DFT results

wurtzite GaN (P63mc), Sn on Ga's site next to a vacancy of N, charge +1, spin 1/2, about C1 symmetry, nucleus: Ga with 3 N at 1.92 to 1.94 Å, 3.4 Å from the atom with the most spin
functional: DD-PBE0 on HSE06 geometries
CQ(⁶⁹Ga): 50.2 MHz
local spin population from Voronoi analysis: 0.125 electrons

a free-standing (100) film of 8 cation layers cut from tetragonal (P42/nmc) HfO2, indexed on a 3.6 × 3.6 × 5.2 Å cell, with 1 × (O replaced by NH) on each face per 37 Å² cell
functional: r2SCAN+rVV10
remark: not checked against measurements; it may have no barrier to the lower form; only metastable
surface energy (mean of both faces, relative to the crystal and free NH3 and H2O at 0 K): 2.37 J/m^2
energy relative to the most stable structure found for this film: 59 meV per cation

α-quartz germanium dioxide, Ge-site Ti, net spin 1 μB at charge +1 and 0 μB at charge 0
functional: HISS
remark: the same atoms are lower as another defect; such values missed their lab check
relaxation energy in charge state +1, from the equilibrium geometry of charge state 0: 1.30 eV
Huang–Rhys factor in charge state +1, starting from the geometry of charge state 0: 33
effective harmonic phonon energy of the q = +1 potential energy curve in the +1/0 configuration coordinate diagram: 34 meV
relaxation energy in charge state 0, from the equilibrium geometry of charge state +1: 1.64 eV
Huang–Rhys factor in charge state 0, starting from the geometry of charge state +1: 34
effective harmonic phonon energy of the q = 0 potential energy curve in the +1/0 configuration coordinate diagram: 45 meV

the reaction chd* → cyclo[CH2CHCHCHCHCH]* + H* on Ir(111) precovered with 1.9 (Cp) per nm², 1.61 nm² cell, chd: 1,3-cyclohexadiene
functional: harmonic transition-state theory on r2SCAN+rVV10//rev-vdW-DF2
remark: the same calculation in rev-vdW-DF2 missed its lab check on clean surfaces' barriers; the layer has a lower arrangement that the search missed; may be too fast, as any rise to the separated fragments isn't counted
log10 kf(200 °C) in s⁻¹: 8.0
log10 kf(300 °C) in s⁻¹: 8.9
log10 kf(400 °C) in s⁻¹: 9.5

amorphous oxide of Ga and Zn in the atomic ratio 5:1, O atom (bonded to 3 Ga; 3.85 Å from the defect) at interstitial H (charge +1; as a hydroxyl; nearest metals Ga at 2.4 Å, Zn at 2.6 Å, Ga at 2.6 Å, Zn at 3.1 Å and Ga at 3.1 Å)
functional: r2SCAN
remark: such values missed their lab check; a learned potential made the glass; includes a lasting rearrangement of the glass
¹⁷O quadrupole coupling constant (C_Q): 5.22 MHz
asymmetry parameter of the nuclear quadrupole interaction: 0.44

cation-codoped polar orthorhombic ZrO₂ containing Sr (3.12% of cation sites) and W (3.12% of cation sites), stress-free, one quasi-random Zr30SrWO64 cell, uniform polarization reversal through the tetragonal structure
functional: r2SCAN+rVV10
remark: not checked against measurements
polarization switching barrier: 33.0 meV per formula unit
total energy change on polarization reversal with the dopant configuration frozen: -6.8 meV per formula unit
switched charge density along c divided by two (Ps): 52.4 μC/cm2

H₁₂Si₁₀₈ model of a-Si:H with 10% H, reaction Si-H + NH3 → Si-NH2 + H2 of one molecule with one Si-H bond, at one 1.5 Å bond picked for a low transition state, with the attacked Si bonded to H at 1.50, Si at 2.35, Si at 2.36 and Si at 2.38 Å, and the leaving H to 1 Si
functional: r2SCAN on r2SCAN+rVV10 geometries
remark: the same calculation in r2SCAN+rVV10 missed its lab check on reaction energies; a learned potential made the glass; some cells of the glass have a lower form
reaction energy ΔE (from the isolated molecule and bare glass, byproduct released as gas, negative if favorable): -0.26 eV

breaking of the Ge-Si bond in a cluster model of SiGe, GeH₂(OH)-SiH₃, on reaction with NH₂O⁻ in the aqueous phase, 3 further explicit waters, etchant at 1 mol/L, associative path
functional: LC-ωPBE-D3(BJ)/SMD//B3LYP-D4
remark: this method missed its lab check
relative Gibbs energy of the pre-reactive complex (25 °C, separated reactants as zero): 11.9 kJ mol⁻¹
G_rel of the Ge–O bond-forming, H-transfer transition state TS1 (25 °C, zero at separated reactants): 24.8 kJ mol⁻¹
G_rel of the 1st intermediate (adduct, T = 25 °C, referenced to separated reactants): 11.1 kJ mol⁻¹
G(TS2) − G(separated reactants) for the Ge–Si bond-breaking step at 25 °C: 97.2 kJ mol⁻¹
G(INT2) − G(separated reactants) at 25 °C (bond broken, new group on the center): 84.7 kJ mol⁻¹
relative Gibbs energy of the third transition state (hydrogen transfer, 25 °C, separated reactants = 0): 94.3 kJ mol⁻¹

zincblende indium phosphide (F-43m, #216), In-site Si adjacent to an interstitial H atom, charge +1, spin 1/2, about C3v symmetry, nucleus: P with 1 H at 1.58 Å and 3 In at 2.55 Å, with the most spin
functional: r2SCAN on HSE06 geometries
remark: this charge is never the stable one
local spin population from Voronoi analysis: 0.301 electrons

clean W(110), surface W atom (bonded to 10 W, and to O of the adsorbate; 0.1 Å above the adsorbate-free surface's top heavy atom) beside intact adsorbed MeSO3H, coverage 0.88 per nm²
functional: r2SCAN ΔSCF on r2SCAN+rVV10 geometries
remark: its lab check passed, but had no case like this; at best metastable, as a reacted form is lower
W 4f7/2 BE (vs. EF, one-point calibration to experiment): 31.50 eV
W 4f7/2 BE shift from the substrate signal: 0.11 eV
initial-state term of ΔEB(W 4f7/2) relative to the substrate line: 0.31 eV
final-state component of the W 4f7/2 CLS (referenced to the substrate line): -0.20 eV

(0001) face of beta-Si₃N₄ carrying 6.0 NH₂ sites and 6.0 NH sites per nm², band of the wag of NH2 bonded to Hf and Si (the 3rd highest in wavenumber of 4 such; one mode per cell) at the reacting site after the step N-H* + HfI4 → N-HfI3* + HI, 1.5 nm² cell
functional: PBEsol
remark: not checked against measurements; the product may have lower forms; rough, from few k-points
total in-plane IR intensity per cell (both components added): 300 km/mol

wurtzite aluminum nitride, N-site Sb, net spin 0 μB at charge 0 and 1 μB at charge -1
functional: HISS
remark: such values missed their lab check
relaxation energy in charge state 0, from the equilibrium geometry of charge state -1: 1.43 eV
Huang–Rhys factor in charge state 0, starting from the geometry of charge state -1: 30
effective harmonic phonon energy of the q = 0 potential energy curve in the 0/-1 configuration coordinate diagram: 44 meV
effective harmonic phonon energy of the q = -1 potential energy curve in the 0/-1 configuration coordinate diagram: 46 meV
FWHM at 0 K of the luminescence from hole capture by a centre of charge -1: 0.65 eV

substitutional Ir on the Ti site 4.5 Å below the Si-terminated C49-TiSi₂(021) surface, axes a < c < b
functional: rev-vdW-DF2
remark: this method missed its lab check on pure metals; the real surface would probably be partly covered by its own adatoms
substitution energy of Ir for Ti relative to bulk Ir and bulk Ti: 2.21 eV

amorphous oxide of In and Zn in the atomic ratio 5:1, In atom (bonded to 6 O; to 5 O without the defect; 3.32 Å from the defect) at an O vacancy holding two H (charge 0; as two H on metals; the missing O was bonded to 3 In; nearest metals In at 2.0 Å, In at 2.1 Å, In at 2.2 Å, In at 3.3 Å and Zn at 3.3 Å)
functional: HSE06 on r2SCAN geometries
remark: such values missed their lab check, which had only other elements; a learned potential made the glass
¹¹⁵In C_Q: -118 MHz

first-order saddle point on the gas-phase ligand-exchange pathway from GeH₄ + TiCl₄ to GeH₃Cl + TiHCl₃, singlet path
functional: ωB97X-D3(BJ)
magnitude of ν_imag: 262 cm⁻¹
Ge–Ti distance for the extra bond between the two reactants: 2.99 Å
Mayer bond order for the additional inter-reactant Ge-Ti bond: 0.26
total Hirshfeld charge of the reactant 1 fragment: 0.16 e

amorphous Ta2O5 with 4.7 OH per nm², surface O atom (bonded to H and Ta, and to Zr of the adsorbate; donating an H bond to O; 1.1 Å below the adsorbate-free surface's top heavy atom) beside the adsorbed product of the step O-Zr(NMe2)3* + H2O → O-Zr(NMe2)2(OH)* + HNMe2 (earlier: Zr(NMe2)4 binds at O-H and loses NMe2 as HNMe2), coverage 0.79 per nm²
functional: r2SCAN+rVV10
remark: one small patch, and a learned potential made the glass; the surface is metastable, as it has a lower form; one NMe2 had taken a further hydrogen beforehand, which the equation doesn't show; the product may have lower forms
O–H bond length: 0.98 Å
O–Ta bond length: 2.13 Å
d(O–Zr_ads): 2.18 Å
r(H···O) as hydrogen-bond donor: 2.01 Å